monoclinic Fe₂CoPd₃ [P2/m]; optPBE-vdW; magnetic moment 1.47 Bohr magnetons per atom
Mn2Rh5Cu [I4/mmm], at 12 GPa; DFT-PBEsol (remark: not the ground state); magnetic moment 0.00 Bohr magnetons per atom
tetragonal Ir₄CoAl₅ [P4/mmm], +1.2% (001) biaxial strain; DFT-r2SCAN; magnetic moment 0.05 Bohr magnetons per atom
tetragonal CoZr₄N₅ [I4/m], opposite spins on successive (101) layers; DFT-r2SCAN; magnetic moment 0.00 Bohr magnetons per atom
tetragonal MgMnSe₂ [P4̄m2], +1% (001) biaxial strain; DFT (LDA); magnetic moment 1.25 Bohr magnetons per atom
UFeGa [P-62m], +2.4% uniaxial strain along [0001]; AM05; magnetic moment 0.15 Bohr magnetons per atom
orthorhombic PdCoAuIn [Pmmm]; vdW-DF-cx; magnetic moment 0.27 Bohr magnetons per atom
tetragonal Mn₃FeNi₂ [P4/mmm]; LDA (VWN); magnetic moment 1.89 Bohr magnetons per atom
hexagonal CrAu₃ [P6₃/mmc], uudd state; rMS-RPBEl; magnetic moment 0.00 Bohr magnetons per atom
tetragonal MoCo₂Pt [P4/mmm]; r2SCAN-L; magnetic moment 0.44 Bohr magnetons per atom
monoclinic FeTaTe₃ [P2₁/m], spin-polarized, FM; DFT (LDA); magnetic moment 0.35 Bohr magnetons per atom
monoclinic Ag₃RuF₇ [Cm]; B3LYP; magnetic moment 0.18 Bohr magnetons per atom